Simulation summary

Nb2CB (R-3m, no. 166), on the lattice of Mo2CB by PBE → computed Eg 0.00 eV